An O atom (bonded to 1 In, 1 Ga and 1 Zn at 1.84 to 2.10 Å) in amorphous InGaZnO4 (cooled at 270 K/ps) (defect-free, quenched sample 3) was studied in LAK on r2SCAN geometries (remark: such values missed their lab check; a learned potential made the glass; the sign means little, as η is near 1), where its C_Q(¹⁷O) equals -3.84 MHz. An O atom (of a hydroxyl; neighbours Ga at 1.89 Å (which has 4 O), Ga at 1.95 Å (5 O); H at 0.974 Å; 0.97 Å from the defect) at interstitial H (charge -1; as a hydroxyl; nearest metals Ga at 2.5 Å, Ga at 2.5 Å, Ga at 2.6 Å, Ga at 2.7 Å and Ga at 2.7 Å) in amorphous Ga2O3 was studied in HSE06 on r2SCAN geometries (remark: such values missed their lab check; a learned potential made the glass; metals trap two of the electrons, and in HSE06 such forms are almost never as stable as charge +1; includes a lasting rearrangement of the glass), where its C_Q(¹⁷O) equals 7.54 MHz and its η (EFG) equals 0.76. An O atom (bonded to 3 Ga; 2.58 Å from the defect) at interstitial H (charge -1; as H on metal; nearest metals Zn at 1.6 Å, Ga at 1.8 Å, Zn at 2.8 Å, Zn at 2.9 Å and Ga at 2.9 Å) in a-InGaZnO (In:Ga:Zn = 1:3:2) was studied in DFT-r2SCAN (remark: such values missed their lab check; a learned potential made the glass; usually not the lowest form at this charge), where its C_Q(¹⁷O) equals 6.09 MHz and its η (EFG) equals 0.06. Within HSE06 on r2SCAN geometries, an O atom (bonded to 3 In and 1 Zn at 2.11 to 2.16 Å) in a-InGaZnO (In:Ga:Zn = 10:1:1) (sample 1, generated by quenching, no defect introduced) (remark: such values missed their lab check; a learned potential made the glass) is found to have a C_Q(¹⁷O) of 1.95 MHz. An O atom (bonded to 2 In and 1 Ga; 3.28 Å from the defect) at an O vacancy (charge 0; the missing O was bonded to 2 In, 1 Ga and 1 Zn; nearest metals Zn at 1.5 Å, In at 1.9 Å, Ga at 2.5 Å, In at 2.6 Å and Zn at 3.1 Å) in amorphous In-Ga-Zn oxide (In:Ga:Zn = 2:1:2) was studied in DFT-r2SCAN (remark: such values missed their lab check; a learned potential made the glass), where its C_Q(¹⁷O) equals 5.21 MHz and its η (EFG) equals 0.61. Within DFT-r2SCAN, an O atom (bonded to 1 In, 1 Ga and 1 Zn; 3.12 Å from the defect) at an O vacancy holding one H (charge +1; as H on metal; the missing O was bonded to 2 In and 2 Zn; nearest metals Zn at 1.8 Å, Zn at 2.0 Å, In at 2.3 Å, In at 2.6 Å and Ga at 3.4 Å) in a-InGaZnO (In:Ga:Zn = 2:1:1) (remark: such values missed their lab check; a learned potential made the glass) is found to have a C_Q(¹⁷O) of 3.50 MHz and a η (EFG) of 0.89. An O atom (bonded to 2 In and 2 Ga; 3.93 Å from the defect) at interstitial H (charge -1; as a hydroxyl; nearest metals In at 2.5 Å, In at 2.7 Å, In at 2.7 Å, In at 2.7 Å and In at 2.8 Å) in amorphous In-Ga-O with In:Ga = 3:1 was studied in LAK on r2SCAN geometries (remark: such values missed their lab check; a learned potential made the glass; it may ionize in a larger cell; metals trap two of the electrons, and in HSE06 such forms are almost never as stable as charge +1), where its C_Q(¹⁷O) equals 2.59 MHz. An O atom (bonded to 4 Zn; 3.68 Å from the defect) at interstitial H (charge +1; as a hydroxyl; nearest metals Zn at 2.5 Å, In at 2.6 Å, Zn at 2.6 Å, Zn at 2.6 Å and Zn at 2.6 Å) in amorphous In-Zn oxide (In:Zn = 1:3) was studied in LAK on r2SCAN geometries (remark: such values missed their lab check; a learned potential made the glass), where its C_Q(¹⁷O) equals 4.88 MHz. An O atom (bonded to 1 In and 2 Ga; 2.95 Å from the defect) at interstitial H (charge +1; as a hydroxyl; nearest metals Ga at 2.5 Å, In at 2.5 Å, In at 2.6 Å, Ga at 2.7 Å and In at 2.8 Å) in amorphous In-Ga-Zn oxide (In:Ga:Zn = 4:2:3) was studied in LAK on r2SCAN geometries (remark: such values missed their lab check; a learned potential made the glass), where its C_Q(¹⁷O) equals 5.14 MHz. An O atom (bonded to 2 In and 2 Zn; 3.27 Å from the defect) at interstitial H (charge -1; as a hydroxyl; nearest metals In at 2.5 Å, In at 2.6 Å, Zn at 2.6 Å, Zn at 2.7 Å and In at 2.9 Å) in a-InGaZnO (In:Ga:Zn = 5:1:6) was studied in LAK on r2SCAN geometries (remark: such values missed their lab check; a learned potential made the glass; it may ionize in a larger cell; metals trap two of the electrons, and in HSE06 such forms are almost never as stable as charge +1; includes a lasting rearrangement of the glass), where its C_Q(¹⁷O) equals -2.89 MHz. Within DFT-r2SCAN, an O atom (of a hydroxyl; neighbours Ga at 1.84 Å (which has 4 O), Zn at 2.14 Å (5 O), In at 2.28 Å (4 O); H at 1.026 Å; 1.03 Å from the defect) at interstitial H (charge -1; as a hydroxyl; nearest metals Ga at 2.4 Å, Ga at 2.6 Å, Zn at 2.6 Å, In at 2.7 Å and In at 2.8 Å) in a-InGaZnO (In:Ga:Zn = 5:1:3) (remark: such values missed their lab check; a learned potential made the glass; it may ionize in a larger cell; metals trap two of the electrons, and in HSE06 such forms are almost never as stable as charge +1; includes a lasting rearrangement of the glass) is found to have a C_Q(¹⁷O) of -4.49 MHz and a η (EFG) of 0.39. Within LAK on r2SCAN geometries, an O atom (bonded to 1 In and 2 Ga; 2.15 Å from the defect) at interstitial H (charge -1; as a hydroxyl; nearest metals Ga at 2.4 Å, Ga at 2.4 Å, Ga at 2.5 Å, In at 2.7 Å and In at 2.9 Å) in amorphous In-Ga-Zn oxide (In:Ga:Zn = 1:4:1) (remark: such values missed their lab check; a learned potential made the glass; metals trap two of the electrons, and in HSE06 such forms are almost never as stable as charge +1; includes a lasting rearrangement of the glass) is found to have a C_Q(¹⁷O) of 5.80 MHz. An O atom (bonded to 1 Ga and 2 Zn at 1.86 to 1.96 Å) in a-InGaZnO (In:Ga:Zn = 1:3:6) (sample 4, generated by quenching, no defect introduced) was studied in DFT-r2SCAN (remark: such values missed their lab check; a learned potential made the glass), where its C_Q(¹⁷O) equals 4.08 MHz and its η (EFG) equals 0.16. Within LAK on r2SCAN geometries, an O atom (bonded to 3 In and 1 Ga; 3.76 Å from the defect) at an O vacancy (charge 0; the missing O was bonded to 4 In; nearest metals In at 1.9 Å, In at 2.1 Å, In at 2.2 Å, In at 2.6 Å and In at 3.6 Å) in amorphous In-Ga-O with In:Ga = 2:1 (remark: such values missed their lab check; a learned potential made the glass; it may ionize in a larger cell) is found to have a C_Q(¹⁷O) of -1.99 MHz. Within HSE06 on r2SCAN geometries, an O atom (bonded to 2 In, 1 Ga and 1 Zn; to 1 In, 1 Ga and 1 Zn without the defect; 3.49 Å from the defect) at interstitial H (charge +1; as a hydroxyl; nearest metals Zn at 2.5 Å, Zn at 2.7 Å, Ga at 2.8 Å, In at 2.8 Å and In at 2.9 Å) in a-InGaZnO (In:Ga:Zn = 2:2:1) (remark: such values missed their lab check; a learned potential made the glass) is found to have a C_Q(¹⁷O) of -2.88 MHz. Within HSE06 on r2SCAN geometries, an O atom (bonded to 2 In and 2 Zn; 2.93 Å from the defect) at interstitial H (charge -1; as H on metal; nearest metals Zn at 1.7 Å, In at 1.9 Å, Zn at 2.5 Å, In at 2.9 Å and Zn at 3.2 Å) in a-InGaZnO (In:Ga:Zn = 1:1:4) (remark: such values missed their lab check; a learned potential made the glass; usually not the lowest form at this charge; the sign means little, as η is near 1) is found to have a C_Q(¹⁷O) of 3.54 MHz. Within DFT-r2SCAN, an O atom (bonded to 1 In and 3 Zn; 2.63 Å from the defect) at an O vacancy holding one H (charge -1; as H on metal; the missing O was bonded to 2 In and 2 Zn; nearest metals Zn at 1.6 Å, In at 1.9 Å, Zn at 2.3 Å, In at 2.8 Å and Zn at 3.5 Å) in amorphous In-Ga-Zn oxide (In:Ga:Zn = 1:1:2) (remark: such values missed their lab check; a learned potential made the glass; metals trap two of the electrons, and in HSE06 such forms are almost never as stable as charge +1) is found to have a C_Q(¹⁷O) of -1.97 MHz and a η (EFG) of 0.56. Within HSE06 on r2SCAN geometries, an O atom (bonded to 2 Ga and 2 Zn at 1.84 to 2.44 Å) in a-InGaZnO (In:Ga:Zn = 1:2:1) (sample 1, generated by quenching, no defect introduced) (remark: such values missed their lab check; a learned potential made the glass) is found to have a C_Q(¹⁷O) of 4.10 MHz. Within LAK on r2SCAN geometries, an O atom (bonded to 3 In and 1 Zn at 2.01 to 2.23 Å) in a-InGaZnO (In:Ga:Zn = 3:2:1) (sample 2, generated by quenching, no defect introduced) (remark: such values missed their lab check; a learned potential made the glass) is found to have a C_Q(¹⁷O) of 3.77 MHz. Within LAK on r2SCAN geometries, an O atom (bonded to 2 In and 1 Ga; 2.46 Å from the defect) at interstitial H (charge +1; as a hydroxyl; nearest metals Ga at 2.3 Å, Ga at 2.4 Å, Ga at 2.5 Å, In at 3.1 Å and In at 3.2 Å) in amorphous In-Ga-O with In:Ga = 1:5 (remark: such values missed their lab check; a learned potential made the glass) is found to have a C_Q(¹⁷O) of 4.66 MHz. Within LAK on r2SCAN geometries, an O atom (bonded to 1 Ga and 2 Zn; 3.75 Å from the defect) at an O vacancy (charge 0; the missing O was bonded to 1 Ga and 2 Zn; nearest metals Zn at 1.4 Å, Ga at 1.5 Å, Zn at 2.2 Å, Ga at 3.2 Å and Ga at 3.5 Å) in amorphous Ga-Zn-O with Ga:Zn = 1:2 (remark: such values missed their lab check; a learned potential made the glass) is found to have a C_Q(¹⁷O) of 5.43 MHz. An O atom (bonded to 4 In at 2.15 to 2.45 Å) in amorphous In-Zn oxide (In:Zn = 1:1) (defect-free, quenched sample 2) was studied in LAK on r2SCAN geometries (remark: such values missed their lab check; a learned potential made the glass), where its C_Q(¹⁷O) equals 1.60 MHz. An O atom (bonded to 1 In and 3 Zn; 3.74 Å from the defect) at interstitial H (charge -1; as a hydroxyl; nearest metals Zn at 2.5 Å, Zn at 2.5 Å, Zn at 2.6 Å, Zn at 2.6 Å and In at 2.7 Å) in amorphous In-Zn oxide (In:Zn = 1:2) was studied in HSE06 on r2SCAN geometries (remark: such values missed their lab check; a learned potential made the glass; it may ionize in a larger cell; metals trap two of the electrons, and in HSE06 such forms are almost never as stable as charge +1), where its C_Q(¹⁷O) equals -3.51 MHz. An O atom (bonded to 2 In and 2 Zn; 3.07 Å from the defect) at an O vacancy holding one H (charge -1; as H on metal; the missing O was bonded to 2 In, 1 Ga and 1 Zn; nearest metals Zn at 1.9 Å, Ga at 2.0 Å, In at 2.1 Å, In at 2.4 Å and Ga at 3.4 Å) in amorphous In-Ga-Zn oxide (In:Ga:Zn = 3:1:2) was studied in LAK on r2SCAN geometries (remark: such values missed their lab check; a learned potential made the glass; it may ionize in a larger cell; metals trap two of the electrons, and in HSE06 such forms are almost never as stable as charge +1), where its C_Q(¹⁷O) equals -2.77 MHz.